Simulation summary

Crystal	Space group	Case	Method	Theoretical E_gap [eV]
Cd3Zn2S3Te2	#119	(100)-oriented surface, 4.2 Å thick layer	LDA	1.52
Hf2NbTe6	#12	freestanding sheet, number of layers: 2	HSE06+D3(BJ)	0.00
Zn5Se2Te3	#44	(100)-oriented surface, 4.2 Å thick layer	HSE06	3.31
Ba2PdSn6	#164	-	r2SCAN+SOC	0.00
MnCo10Ni	Pmm2	-	HSEsol	0.00
Ti3Pd3Ge2Si	#189	-	r2SCAN+D3(BJ)+SOC	0.00
Ba2Pb2Hf3ZrO12	#115	-	evGW@r2SCAN	3.86
RbNa2SbO4	#121	(100)-oriented surface, 14.9 Å thick layer	HSE06	4.09
CaY2Au3	#123	-	WC	0.00
Ni7Al3	#12	-	optPBE-vdW	0.00
ZrPtSSe3	#6	freestanding sheet, number of layers: 3	optB86b-vdW	0.32
Cs2Bi2O5	#1	-	HSE06	2.31
PdCo2NiGe2	P3m1	-	HSE06	0.00
Zr4Ta2Si3C2	#5	-	HSE06	0.00
ZrMoHfTaC2N2	#12	-	HSE06	0.00
EuCrO4	#141	(100)-oriented surface, 7.3 Å thick layer	PBEsol	0.00
Hf3S2Se3Te	Cm	sheet, 1 layer	rVV10	0.25
Mg3Sc4Hf	#123	(110)-oriented surface, 9.1 Å thick layer	HSE06	0.00
InGaAl2P2Sb2	#8	(010)-oriented surface, 10.4 Å thick layer	PBEsol+D3(BJ)	0.79
Zr3RuLi2	P4/mmm	-	HSE06	0.00
W5Ag2	#12	-	SG4	0.00
Cu2CdGeSSe3	Cm	(010) surface, 4.0 Å film	HSEsol	2.60
Ba5CaMg4	#123	(101)-oriented surface, 12.7 Å thick layer	HSE06	0.00
AgPb2ClBr4	#12	(100)-oriented surface, 5.9 Å thick layer	HSE06	3.05